First-principles data

Compound & System & Method & Remark & Result \\
\hline
α-cristobalite SiO$_{2}$(101) surface with a single-silanol density of 4.9 nm⁻² & reaction O-Ni(acac)* + H2S → O-Ni(SH)* + Hacac (co-reactant's ligand exchange; following O-H* + Ni(acac)2 → O-Ni(acac)* + Hacac; the grafted Ni is bonded to one O and one OH of the surface), periodic surface cell, 1.63 nm² & ωB97M-V//r2SCAN+rVV10 & r2SCAN+rVV10 missed its lab check on barriers & surface reaction barrier from the adsorbed reactant, E$_{act}$ 0.67 eV; E$_{TS}$ − E(separated reactants) 0.14 eV; barrier for the back reaction of the adsorbed products 0.24 eV; overall energy barrier including desorption (largest rise from any state to a later one) 1.52 eV \\
otherwise clean Si(001)-2×1 at ε∥ = +1.5% & reaction SiH2Cl* → SiH2* + Cl* (decomposition of an adsorbed fragment; the group's Cl moves to a surface Si atom that is three or more bonds from its site, and its Si atom bonds to a surface Si atom that is two bonds from its site) at the two atoms of one dimer (Si-SiH2Cl and Si-Cl), periodic surface cell, 2.44 nm² & r2SCAN+rVV10 & this method missed its lab check on barriers; a state with two lone dangling bonds may have a lower, spin-polarized form; the reference surface relaxed to a lower form & energy barrier 0.67 eV; backward reaction barrier 1.31 eV \\
Ge(001)-(2×1) with all other surface sites capped by Cl & reaction F* + H* → HF(g) (recombinative desorption) at the two atoms of one dimer (Ge-F and Ge-H), periodic surface cell, 2.56 nm² & RPBE//r2SCAN+rVV10 & r2SCAN+rVV10 missed its lab check on barriers & energy barrier 1.56 eV; barrier for the back reaction of the adsorbed products 0.86 eV \\
hydroxylated m-ZrO$_{2}$ (($\bar{1}$11)) with surface densities of 2.3 terminal OH, 2.3 bridging OH and 2.3 H$_{2}$O per nm² & reaction O-H* + InMe3 → O-InMe2* + CH4 (first ligand exchange), periodic surface cell, 1.33 nm² & HSE06-D3(BJ)//r2SCAN+rVV10 & r2SCAN+rVV10 missed its lab check on barriers; other bonds change too & surface reaction barrier from the adsorbed reactant, E$_{act}$ 0.70 eV; overall energy barrier including desorption (largest rise from any state to a later one) 0.70 eV \\
β-Si$_{3}$N$_{4}$(0001) (OH: 6.0 nm⁻², NH: 6.0 nm⁻²) & etch step (*N)2(*NH)SiF + HCl(g) → (*N)(*NH)SiClF + *NH (HCl breaking the Si-N back bond (to *N)), supercell cross-section 1.50 nm² & r2SCAN+rVV10 & this method missed its lab check on barriers; the surface is metastable, as it has a lower form & E(TS) − E(adsorbed reactants) 1.61 eV \\
bare rutile TiO2(110) & ligand transfer O* + COF2 → O-COF* + F*, which hands F to a top Ti atom (originally bonded to 5 O), 1.15 nm² cell & r2SCAN+rVV10 & not checked against measurements; sensitive to the slab's thickness & forward activation barrier starting from the adsorbed reactant 0.87 eV; E$_{TS}$ − E$_{separated}$ reactants -0.40 eV; backward reaction barrier 2.10 eV \\
Na$_{2}$Si$_{2}$O$_{5}$ in non-crystalline form & reaction Si-O + HF → Si-F + H-O of one molecule with one Si-O bond, single typical site: bond length 1.64 Å, Si under attack with 4 O neighbors, departing O with 2 Si neighbors and a bond angle of 130° & r2SCAN+rVV10 & barely checked against measurements; a learned potential made the glass; other bonds change too; probably about 0.2 eV too low, to judge by coupled cluster on molecules; the search is unsure in glasses with a metal; the highest of 2 saddles; includes the molecule's move from another atom, where it may react more easily & transition-state energy above the molecule's lowest state beside the bond 1.83 eV \\
fluorine-passivated α-Al$_{2}$O$_{3}$(0001) with 15.3 fluorine atoms per nm² & ligand transfer F* + SnCl4 → Cl* + SnFCl3, which hands Cl to a top Al atom (originally bonded to 3 O and 3 F), 1.37 nm^2 surface supercell & RPBE//r2SCAN+rVV10 & r2SCAN+rVV10 missed its lab check on barriers; a lower path may exist; a surface atom is also pulled from its site & forward activation barrier starting from the adsorbed reactant 2.20 eV; E$_{TS}$ − E$_{separated}$ reactants 2.40 eV; reverse barrier height referenced to an intermediate 0.39 eV \\
otherwise clean GaAs(001)-β2(2×4) & reaction AsHC(CH3)3* → AsH* + H* + CH2C(CH3)2(g) (β-hydride elimination; the group's β H atom goes to a surface Ga atom that is two bonds from its site) at a threefold atom at the trench's edge and the dimer atom that it bears (Ga-AsHC(CH3)3 and As-H), 2.55 nm² cell & rev-vdW-DF2//r2SCAN+rVV10 & not checked against measurements; a lower path may exist; the reference surface relaxed to a lower form & energy barrier 2.50 eV; E$_{b}$,rev from an intermediate state 1.14 eV \\
clean (110) surface of GaSb & etch step (*Sb)2GaF → the surface without it + GaF(g) (GaF leaving; once the site has reacted with 1 HF), 1.58 nm^2 surface supercell & RPBE//r2SCAN+rVV10 & not checked against measurements; a lower path may exist; it's only for a move to another site; the saddle may be that of another motion & reaction barrier 1.46 eV; E$_{TS}$ − E$_{products}$(ads) 1.18 eV; overall barrier including desorption (largest rise from any state to a later one) 1.46 eV \\
amorphous HfSiO4 & reaction Si-O + CH3OH → Si-OCH3 + H-O of one molecule with one Si-O bond, at one 1.6 Å bond picked for a low transition state, with the attacked Si bonded to 4 O, and the leaving O to 1 Si and 1 Hf at an angle of 151° to the bond & rev-vdW-DF2 on r2SCAN+rVV10 geometries & barely checked against measurements; a learned potential made the glass; other bonds change too; probably about 0.2 eV too low, to judge by coupled cluster on molecules; the search is unsure in glasses with a metal; includes the molecule's move from another atom, where it may react more easily; the attacked bond doesn't fully break & transition-state energy above the molecule's lowest state beside the bond 1.33 eV \\
bare ZnS(110) (zinc-blende phase) & etch step ClF3(g) → ClF2 (on 1 S and 1 Zn) + F (on 1 Zn) (ClF3 breaking its Cl-F bond), 1.22 nm^2 surface supercell & RPBE//r2SCAN+rVV10 & not checked against measurements; a barrierless path may exist & forward activation barrier starting from the adsorbed reactant 0.25 eV; E$_{TS}$ − E$_{separated}$ reactants -0.21 eV; backward reaction barrier 0.43 eV \\